According to r²SCAN, CaIrB (Cmce) has a magnitude of CQ(B) of 2.00 MHz and a highest NQR transition frequency for B of 1.14 MHz.